GaAs–AlAs alloy (25% AlAs) with beryllium and tellurium doping levels of 10^18.6 and 10^17.55 cm⁻³, respectively, grown at 400 °C (anion share 1, hydrogen pressure 10^−1 bar) and post-annealed at 400 °C; r2SCAN (remark: in holes, at the solubility limit); common logarithm of the doping limit per cubic centimetre 18.55
rhombohedral Mg<sub>2</sub>SCl<sub>2</sub> (R-3m, #166); optB86b-vdW; magnetization M 0.00 μB/atom